Calculated properties

When a neutral Se vacancy (next to 3 Sb) in SbAlSe3 [P3m1] (35-atom cell) is calculated with HSE06@PBE, the calculated largest eigenvalue gap in the neighborhood of the Fermi level is 0.670 eV and the calculated gap between the highest occupied and lowest unoccupied levels is 0.670 eV.

We ran GGA-PBE on a neutral Li vacancy (site 1 of 2) in Li2CuMoWO8 [P1] (26-atom cell) and found that its calculated largest eigenvalue gap in the neighborhood of the Fermi level is 1.544 eV and its calculated gap between the highest occupied and lowest unoccupied levels is 0.052 eV.